Computed values

Cu₂ZnSnS₄ (copper zinc tin sulfide) (space group P4̄2m) / rev-vdW-DF2 / density of electronic states g(E) within roughly 0.4 eV on either side of the Fermi level: 0.182 states/eV per atom
Sc₅Co₄Pt (space group P4/mmm) / PET-OMat-S (machine-learned potential) / ΔE_f: -0.5 eV per atom
RbKTl₂In₄Te₄ (space group C2/m), same cell size and shape as RbKTl₂Au₄Te₄ / HSE / theoretical electronic band gap: 0.3 eV
TiSnTe₄ (space group P3m1), under biaxial strain of -1.5% in the (0001) plane / rVV10 / mean atomic volume: 31 A^3/atom
Al₃GaSb₂Bi₂ (space group Fmm2), uniaxially strained by -2% along [010] / HSE / longest Al–neighbour distance in the first coordination sphere: 2.731 Å / average transverse strain: 0.474 %
YWB4 (space group P6/mmm) / GGA-PBEsol / in-plane ρλ product: 8.912 10⁻¹⁶ Ω m² / product of resistivity and electron mean free path along the c direction: 13.73 10⁻¹⁶ Ω m² / ν_H: 0.173 / longitudinal acoustic velocity (polycrystalline average): 7.672 km s⁻¹ / isotropic aggregate V_S: 4.822 km s⁻¹ / Debye temperature Θ_D from the average sound velocity: 736.8 K
Na₂Hf₂O₅ (space group C2/m), uniaxially strained by +0.75% along [100] / r2SCAN+D3(BJ) / ⟨ε_∞⟩: 2.890 / directionally averaged long-wavelength refractive index: 1.700
FeC₂N₂SeS (space group Cm) / HSE (remark: not the ground state) / magnetic moment per atom: 0.6 μ_B/atom
Sc₄HfTiIn₆ (space group I4/mmm), under biaxial strain of +2.25% in the (001) plane / r²SCAN (remark: doubtful: two programs disagree under PBEsol) / length of lattice vector c: 25.82 Å
CsBi₂F₇ (space group Cmmm), P = 7.5 GPa / LDA / mean atomic volume: 17 A^3/atom
Cu2ZnCl4 (space group P-42m) / HSE / theoretical lowest direct band-gap energy E_dir: 3.123 eV
As₂SSe₂ (space group R3̄m), under biaxial strain of -0.75% in the (0001) plane / v2-sregTM / theoretical lowest direct band-gap energy E_dir: 0.533 eV
Y₂ZrScSn₄ (space group Cm) / r²SCAN / calculated density: 6.442 g/cm³ / average nearest-neighbour interatomic distance: 3.006 Å / a: 8.600 Å / unit cell dimension b: 8.509 Å / length of lattice vector c: 5.960 Å / β angle of the conventional unit cell: 111.2 degrees
Ni₃In₂Te₂ (space group R3̄m) / GGA-PBEsol (remark: without LO-TO splitting) / maximum zone-center phonon frequency (no LO-TO splitting): 300 cm^-1
NaIn₃P₂Te₂ (space group P4̄m2), biaxially strained by -3% in the (001) plane, cell otherwise fixed / HSE / lowest zone-centre optic mode frequency (negative when imaginary): 14.49 cm^-1
CdInGaSe₂Te₂ (space group C2), uniaxially strained by +2.4% along [001] / AM05 / theoretical electronic band gap: 0.9 eV
Cs4RbCuO2S (space group P4/mmm) / GGA-PBEsol / theoretical lowest direct band-gap energy E_dir: 0.890 eV
Sr₂ZnAl₆ (space group C2/m) / PET-MAD-S 1.6 (machine-learned potential) / bulk modulus: 51 GPa
In₂Ga₂STe₂Se (space group Pm) / r2SCAN+D3(BJ) / hole effective mass (harmonic mean over directions): 0.317 m0 / frequency of the highest optical mode at Γ in the computed cell: 285.6 cm^-1 / excess enthalpy over a mechanical mixture of Pm In₂Ga₂SSe₃ and Pm In₂Ga₂STe₃: -3.351 meV per atom
Pt₆AuMn (space group Fm3̄m) / AM05+SOC (remark: not the ground state) / theoretical electronic band gap: 0.0 eV
CsClF (space group I4/mmm) / HSE / theoretical electronic band gap: 4.8 eV
NiTe (nickel(II) telluride) (space group R3̄m), uniaxially strained by +1% along [11̄00] / HSE06+D3(BJ) / lowest zone-centre optic mode frequency (negative when imaginary): 91.23 cm^-1
Mg6ZrS8 (space group Fm-3m) / PET-OMAD-S+D3(BJ) (machine-learned potential) / mean atomic volume: 18 A^3/atom
D019 Fe3Ga (space group P63/mmc), +1.6% biaxial strain in the (10-10) plane / PET-OMat-S (machine-learned potential) (remark: without LO-TO splitting) / maximum zone-center phonon frequency (no LO-TO splitting): 280 cm^-1